Formula & Symmetry & Functional & Mean electronic relative permittivity & Long-wavelength refractive index (mean over directions) \\
\hline
trigonal yttrium scandium silver sulfide Y$_2$ScAg$_3$S$_6$ & P31m & DFT (PBEsol) & 7.945 & 2.819 \\